Computed values

DD-RSH-CAM run on cubic La2O3 [Ia-3], Hf on La's site, on the 8a site with 6 O neighbours at a mean 2.45 Å finished: distance between Hf and its nearest neighbor O in the +1 charge state = 2.15 Å, distance of the Hf atom from the lattice site, charge +1 = 0.00 Å, distance between Hf and its nearest neighbor O in the 0 charge state = 2.11 Å, distance of the Hf atom from the lattice site, charge 0 = 0.01 Å